Simulation summary

Within DFT-r2SCAN, a (131) slab of Ti3SbN (space group Cmcm, orthorhombic) is found to have a work function φ of 3.91 eV.

Within DFT-r2SCAN, Mo3Zn2GaN (space group Fd-3m, cubic) is found to have a volume per atom of 12.8 Å^3/atom.

Within r2SCAN+rVV10, Ag8In7ZrTe8Se8 (space group C2, monoclinic) is found to have a volumetric mass density of 5.80 g/cm3, a formation energy with respect to competing phases of 82 meV/atom, an E_coh of 3.27 eV/atom and a Fermi-level density of states of 0.08 per eV per atom.

A dilute Se impurity in V12Al3C8 (space group P6_3/mcm, hexagonal) was studied in DFT-PBEsol, where its enthalpy of solution of Se substituting for C equals 2.65 eV, its E_sol(Se_C) at the solubility limit equals 4.00 eV and its relaxation volume of Se on the C site equals 13.8 Å^3.

Within a search for surface states (r2SCAN), antifluorite dimagnesium silicide is found to have a computed intrusion of empty surface bands into the bulk gap of 0.00 eV, a computed extent of occupied surface states into the band gap of 0.00 eV and a computed total extent of surface states into the band gap of 0.00 eV.

Within DFT-r2SCAN, Hf3Cu4 (space group I4/mmm, tetragonal) is found to have a formation enthalpy of -0.15 eV/atom.

Within DFT-r2SCAN, a neutral Fe vacancy in Fe3GaSi2 (space group P6/mmm) (Fe-rich) is found to have a defect formation enthalpy ΔHf of 1.86 eV.

Within r2SCAN+rVV10, SnSb4Se4 (space group P-3m1) is found to have a modulus of rigidity (G) of 22 GPa and a modulus of elasticity of 55 GPa.

zinc orthosilicate-II was studied in DFT-r2SCAN, where its formation enthalpy equals -2.24 eV/atom. In experiments on Zn2SiO4 (R-3), the formation enthalpy is -2.4233 eV/atom (298 K).

PbTe2 (space group I4/mcm) was studied in r2SCAN+rVV10, where its magnetic moment per atom equals 0.00 Bohr magnetons per atom.

CdAu2SnTe2Se2 (space group C2) was studied in r2SCAN+rVV10, where its volume per atom equals 29.1 Å^3/atom.

Within PBE0, Zr3SiO8 (space group I-42m, tetragonal) is found to have a volume per atom of 10.6 Å^3/atom.

A (301) slab of VRh4Pt4 (space group I4/mmm, tetragonal) was studied in DFT-r2SCAN, where its surface energy per unit area equals 2.14 J/m².

Within DFT-r2SCAN, a (150) slab of Hf3Zr6O (space group Cmc2_1, orthorhombic) is found to have a surface energy per unit area of 1.96 J/m².

Within r2SCAN+rVV10, K4Na4W7MoO24 (space group P4mm, tetragonal) is found to have a bulk modulus of 216 GPa.

Y8Sc23VO48 (space group P2, monoclinic) was studied in DFT-r2SCAN, where its formation enthalpy equals -3.79 eV/atom.

Within r2SCAN+rVV10, LiLaBi2 (space group P4/nmm, tetragonal) is found to have a magnetic moment per atom of 0.00 Bohr magnetons per atom.

ZrTi2Ge (space group P4_2/n, tetragonal) was studied in r2SCAN+rVV10, where its bulk modulus equals 122 GPa.

Ta3SeI7 (space group P6_3mc, hexagonal) was studied in r2SCAN+rVV10, where its magnetic moment per atom equals 0.00 Bohr magnetons per atom.

Within DFT-r2SCAN, LaIrSi3 (space group I4mm, tetragonal) is found to have a formation enthalpy of -0.89 eV/atom.

TaFeB (space group P-62m, hexagonal) was studied in DFT-r2SCAN, where its elongation of the equilibrium morphology equals 1, its flatness of the equilibrium crystal shape equals 1, its area fraction of the dominant facet family in the Wulff shape equals 42 %, its average surface energy γ_avg of the Wulff particle equals 3.406 J/m², its E_form (5 nm NP) equals -0.276 eV/atom and its degree of sphericity of the equilibrium crystal habit equals 0.97.

Within DFT-r2SCAN, U2NiC3 (space group Pnma, orthorhombic) is found to have a bulk modulus of 172 GPa.

Within DFT-r2SCAN, a (110) slab of Mg2HgSe3 (space group Cmc2_1, orthorhombic) is found to have an E_vac − E_VBM of 6.34 eV.

Within DFT-r2SCAN, Ba2Sn3S8 (space group C2/m, monoclinic) is found to have an Eb (hydrogenic donor) of 35.6 meV, an effective donor Bohr radius aD of 16.0 angstrom and an ε_static (point-charge screening) of 12.7.